Simulation summary

HSE06 on r2SCAN geometries run on amorphous form of InGaZnO4, In atom (bonded to 6 O; 2.80 Å from the defect) at interstitial H (charge +1; as a hydroxyl; nearest metals Zn at 2.3 Å, Zn at 2.3 Å, Zn at 2.6 Å, Zn at 2.6 Å and In at 2.8 Å) (remark: such values missed their lab check, which had only other elements; a learned potential made the glass) finished: quadrupole coupling C_Q of ¹¹⁵In = -148 MHz
LAK on r2SCAN geometries run on In-Ga-O in the amorphous phase (In:Ga at. ratio 3:1), In atom (bonded to 5 O; to 6 O without the defect; 3.58 Å from the defect) at an O vacancy (charge +2; the missing O was bonded to 2 In and 1 Ga; nearest metals In at 2.4 Å, In at 2.5 Å, Ga at 3.0 Å, In at 3.2 Å and Ga at 3.4 Å) (remark: such values missed their lab check, which had only other elements; a learned potential made the glass) finished: quadrupole coupling C_Q of ¹¹⁵In = 218 MHz
r2SCAN run on In-Zn-O in the amorphous phase (In:Zn at. ratio 1:1), In atom (bonded to 5 O; to 6 O without the defect; 2.56 Å from the defect) at an O vacancy holding one H (charge +1; as H on metal; the missing O was bonded to 3 In and 1 Zn; nearest metals Zn at 1.9 Å, In at 2.2 Å, In at 2.6 Å, In at 2.7 Å and Zn at 2.7 Å) (remark: such values missed their lab check, which had only other elements; a learned potential made the glass; the sign means little, as η is near 1) finished: quadrupole coupling C_Q of ¹¹⁵In = -157 MHz, field-gradient asymmetry η = 0.96
r2SCAN run on In-Zn-O in the amorphous phase (In:Zn at. ratio 1:2), In atom (bonded to 6 O at 2.11 to 2.36 Å), defect-free, quenched sample 1 (remark: such values missed their lab check, which had only other elements; a learned potential made the glass) finished: quadrupole coupling C_Q of ¹¹⁵In = 269 MHz, field-gradient asymmetry η = 0.55